Simulation summary

1. GaZnPdRu (#47): PET-OMAD-S (machine-learned potential) V/N 13.5 Å^3/atom